Simulation summary

Hf3WSe5Te3 (space group #156) by rVV10 → C33 46.19 GPa, C44 13.61 GPa, isotropic Poisson ratio (VRH) 0.235
HfZr3Pd2 (space group #99) by HSE06 → C33 146.8 GPa, C44 63.62 GPa, isotropic Poisson ratio (VRH) 0.331, polycrystalline longitudinal elastic wave velocity v_l 4.629 km/s, S-wave velocity of the polycrystalline material 2.327 km/s, Debye temperature (elastic) 286.9 K
Ta4InGeN2 (space group #187) by PBEsol → C33 318.4 GPa, C44 129.1 GPa, isotropic Poisson ratio (VRH) 0.317, polycrystalline longitudinal elastic wave velocity v_l 4.871 km/s, S-wave velocity of the polycrystalline material 2.522 km/s, Debye temperature (elastic) 345.4 K
ZrNiCuSi2 (space group #119) by HSE06 → C33 285.3 GPa, C44 112.0 GPa, isotropic Poisson ratio (VRH) 0.264, polycrystalline longitudinal elastic wave velocity v_l 6.771 km/s, S-wave velocity of the polycrystalline material 3.836 km/s, Debye temperature (elastic) 528.7 K
Ir2Ga3 (space group #164) by HSE06 → C33 332.4 GPa, C44 47.33 GPa, isotropic Poisson ratio (VRH) 0.354, polycrystalline longitudinal elastic wave velocity v_l 4.644 km/s, S-wave velocity of the polycrystalline material 2.209 km/s, Debye temperature (elastic) 295.4 K
LaZnAs (space group #156) by PBEsol → C33 74.79 GPa, C44 64.09 GPa, polarization-averaged intraband plasma energy 1.702 eV, free-carrier plasma energy in the ab plane 1.912 eV, orientationally averaged ρλ figure of merit 82.39 10⁻¹⁶ Ω m², product of resistivity and electron mean free path in the ab plane 67.10 10⁻¹⁶ Ω m²
Ge5C3 (space group #160) by HSE06 → C33 83.43 GPa, C44 1.78 GPa, isotropic Poisson ratio (VRH) 0.312
K2Ca2SbAs (space group #99) by PBEsol → C33 34.72 GPa, C44 6.52 GPa, isotropic Poisson ratio (VRH) 0.288, polycrystalline longitudinal elastic wave velocity v_l 3.545 km/s, S-wave velocity of the polycrystalline material 1.933 km/s, Debye temperature (elastic) 195.9 K
calcium metatantalate (space group #123) by SOGGA → C33 477.4 GPa, C44 53.01 GPa, isotropic Poisson ratio (VRH) 0.304, polycrystalline longitudinal elastic wave velocity v_l 7.054 km/s, S-wave velocity of the polycrystalline material 3.741 km/s, Debye temperature (elastic) 524.4 K
CaPtGaAl2 (space group #107) by PBEsol → C33 148.2 GPa, C44 40.30 GPa, polarization-averaged intraband plasma energy 5.747 eV, free-carrier plasma energy in the ab plane 5.656 eV, intraband plasma frequency ω_p (E ∥ c) 5.924 eV, orientationally averaged ρλ figure of merit 11.90 10⁻¹⁶ Ω m²
Ba2AgAuAs2 (space group #187) by HSE06 → C33 73.21 GPa, C44 27.91 GPa, isotropic Poisson ratio (VRH) 0.236, polycrystalline longitudinal elastic wave velocity v_l 3.630 km/s, S-wave velocity of the polycrystalline material 2.134 km/s, Debye temperature (elastic) 232.6 K
La2Rh3Ni (space group #166) by r²SCAN → C33 214.8 GPa, C44 30.83 GPa, isotropic Poisson ratio (VRH) 0.369, polycrystalline longitudinal elastic wave velocity v_l 4.373 km/s, S-wave velocity of the polycrystalline material 1.994 km/s, Debye temperature (elastic) 255.2 K
SrMgZrPt2 (space group #119) by PBEsol → C33 151.7 GPa, C44 21.68 GPa, polarization-averaged intraband plasma energy 3.218 eV, free-carrier plasma energy in the ab plane 3.294 eV, intraband plasma frequency ω_p (E ∥ c) 3.062 eV, orientationally averaged ρλ figure of merit 17.36 10⁻¹⁶ Ω m²
TaNbSi2As2 (space group #99) by PBEsol → C33 343.6 GPa, C44 82.75 GPa, polarization-averaged intraband plasma energy 2.241 eV, free-carrier plasma energy in the ab plane 2.165 eV, intraband plasma frequency ω_p (E ∥ c) 2.386 eV, orientationally averaged ρλ figure of merit 43.05 10⁻¹⁶ Ω m²
B2AsP (space group P-4m2) by PBEsol → C33 308.8 GPa, C44 165.3 GPa, isotropic Poisson ratio (VRH) 0.146, H_V (empirical estimate) 21.70 GPa, polycrystalline longitudinal elastic wave velocity v_l 9.065 km/s, S-wave velocity of the polycrystalline material 5.838 km/s
CaCo2Si2N (space group #139) by HSE06 → C33 291.7 GPa, C44 67.80 GPa, isotropic Poisson ratio (VRH) 0.346, polycrystalline longitudinal elastic wave velocity v_l 6.960 km/s, S-wave velocity of the polycrystalline material 3.378 km/s, Debye temperature (elastic) 476.0 K
Cu2ZnAsS4 (space group #121) by PBEsol → C33 98.86 GPa, C44 19.03 GPa, isotropic Poisson ratio (VRH) 0.394, polycrystalline longitudinal elastic wave velocity v_l 4.902 km/s, S-wave velocity of the polycrystalline material 2.053 km/s, Debye temperature (elastic) 259.6 K
Ti2TaCu6 (space group #191) by PBEsol → C33 307.9 GPa, C44 51.44 GPa, isotropic Poisson ratio (VRH) 0.303, polycrystalline longitudinal elastic wave velocity v_l 5.380 km/s, S-wave velocity of the polycrystalline material 2.862 km/s, Debye temperature (elastic) 405.3 K
HfRuC (space group P-62m) by PBEsol → C33 451.6 GPa, C44 158.6 GPa, isotropic Poisson ratio (VRH) 0.277, polycrystalline longitudinal elastic wave velocity v_l 5.966 km/s, S-wave velocity of the polycrystalline material 3.315 km/s, Debye temperature (elastic) 477.9 K
Mg2CdZnO4 (space group #166) by PBEsol → C33 296.3 GPa, C44 63.29 GPa, isotropic Poisson ratio (VRH) 0.298, polycrystalline longitudinal elastic wave velocity v_l 6.673 km/s, S-wave velocity of the polycrystalline material 3.579 km/s, Debye temperature (elastic) 546.1 K
LiBa4AgC2O10 (space group #121) by PBEsol → C33 110.2 GPa, C44 19.65 GPa, isotropic Poisson ratio (VRH) 0.316, polycrystalline longitudinal elastic wave velocity v_l 4.537 km/s, S-wave velocity of the polycrystalline material 2.353 km/s, Debye temperature (elastic) 324.3 K
SrSnN (space group #129) by HSE12s → C33 227.2 GPa, C44 44.28 GPa, isotropic Poisson ratio (VRH) 0.255, polycrystalline longitudinal elastic wave velocity v_l 4.606 km/s, S-wave velocity of the polycrystalline material 2.643 km/s, Debye temperature (elastic) 317.6 K
Na2AgAuTe2 (space group #187) by N12 → C33 25.11 GPa, C44 6.48 GPa, isotropic Poisson ratio (VRH) 0.338, polycrystalline longitudinal elastic wave velocity v_l 2.728 km/s, S-wave velocity of the polycrystalline material 1.350 km/s, Debye temperature (elastic) 151.6 K
Sr2RhAg (space group #123) by HSE06 → C33 55.70 GPa, C44 19.72 GPa, isotropic Poisson ratio (VRH) 0.322, polycrystalline longitudinal elastic wave velocity v_l 3.127 km/s, S-wave velocity of the polycrystalline material 1.602 km/s, Debye temperature (elastic) 178.6 K